Calculated properties

Compound; Space group; Functional; Bulk modulus B [GPa]
PPdSc; P-62m, hexagonal; PBEsol; 152
SbSrTi; I4/mmm, tetragonal; HSE06; 42
RuPt5; C2/m; PET-MAD-S 1.6 (machine-learned potential); 226
C3Nb3Ta; R3m, rhombohedral; MACE-MPA-0 (machine-learned potential); 281
AgLaO3; Ama2, orthorhombic; PBEsol; 111
Al3Sc4; P6/mmm, hexagonal; PET-OMat-S (machine-learned potential); 65
Cd2MgSeTe2; Cm, monoclinic; PET-MAD-S 1.6 (machine-learned potential); 40
ordered Ga0.2Al0.8P0.4As0.6; I-4m2, tetragonal; PET-OMat-S (machine-learned potential); 71
ordered Cd0.4Zn0.6Te; I-4m2, tetragonal; PET-OMat-S (machine-learned potential); 39
CdGa4SSb4; R3m, rhombohedral; PBEsol; 52
CuAlSiSe4; I-4; PBEsol; 44
RuRhGa2; P4/mmm; PBEsol; 222
AsGeOs2Y; I4mm, tetragonal; HSE06; 174
Sr2Zn2In2Al3Ga; C2; PBEsol; 54
GeMnNa2S4; I-4, tetragonal; PET-OMat-S (machine-learned potential); 31
ordered HfSi0.75Ge0.25; Pm, monoclinic; PBEsol; 155